Calculated properties

With GGA-PBEsol, we obtain for ordered Zn₀.₅Cd₀.₅S₀.₂₅Se₀.₂₅Te₀.₅ [P-4, #81] (2 + 2 superlattice) an enthalpy of formation of -0.50 eV per atom.

Calculations on Ta2Nb5V5 [P2/m] (1 + 1 superlattice) with PET-OMat-S (machine-learned potential) yield an enthalpy of formation of 0.08 eV per atom.